How well do first-principles methods describe Be5Co (F-43m)?

Lattice constant a. Calculations give 5.748 Å with GGA-PBEsol and 5.762 Å with r²SCAN. Measurements give 5.852 Å (UNi5 type).